Calculated properties

Compound  Symmetry  System  Functional  Result
Na₂TlNbO₄  I4̄2m  -  MS-PBEl  theoretical band gap 3.68 eV
C₆H₁₂O₆Re₂S₂  P1̄  external pressure of 4 GPa  r²SCAN+rVV10  d_max from C to its first coordination shell 1.094 Å; volume change -14.59 %